DFT results

Q: What does DFT (PBE) give for monoclinic Ag2CoSnO4 (C2/m) (ferromagnetic)?
A: The unit-cell parameter a is 12.79 Å, the cell length b is 3.182 Å, the c-axis lattice parameter is 5.537 Å, the crystallographic density Dx is 6.823 g/cc, the average nearest-neighbour interatomic distance is 2.099 Å and the β (conventional cell) is 98.95 deg.

Task: estimate the DFT (PBEsol) result for cubic K2AuGaCl6 (Fm-3m).
Answer: unit-cell parameter a 10.02 Å, crystallographic density Dx 3.681 g/cc and average nearest-neighbour interatomic distance 2.650 Å